Calculated properties

When (cyclopentadienyl)tris(dimethylamido)hafnium adsorbed on a full inhibitor layer of benzenethiol (bound by PhSH + OH* → C6H5S* + H2O; 4.2 per nm²), less one molecule per cell, on amorphous HfO2 with 6.7 OH per nm² (1.19 nm² cell) is calculated with transition-state theory on rev-vdW-DF2//r²SCAN+rVV10 (remark: not checked against measurements; one patch of a glass that a learned potential made; with estimated vibrations), the Arrhenius desorption activation energy of the intact molecule at 250 °C is 0.65 eV, the base-10 logarithm of the rate constant for desorption of the intact molecule in s⁻¹ at 150 °C is 11.3 and the base-10 logarithm of the rate constant for desorption of the intact molecule in s⁻¹ at 250 °C is 12.8.

We ran transition-state theory on r²SCAN+rVV10 on SiCl4 adsorbed on dried amorphous SiO2, with strained, exposed Si and 1.4 free OH per nm² (1.45 nm² cell) (remark: not checked against measurements; one patch of a glass that a learned potential made; the slab has a lower form) and found that its Arrhenius desorption activation energy of the intact molecule at 250 °C is 0.45 eV, its log10 of the pre-exponential factor for molecular desorption in s⁻¹ at 250 °C is 15.9, its base-10 logarithm of the rate constant for desorption of the intact molecule in s⁻¹ at 150 °C is 10.5, its base-10 logarithm of the rate constant for desorption of the intact molecule in s⁻¹ at 250 °C is 11.6, its base-10 logarithm of the rate constant for desorption of the intact molecule in s⁻¹ at 350 °C is 12.2 and its base-10 logarithm of the rate constant for desorption of the intact molecule in s⁻¹ at 450 °C is 12.7.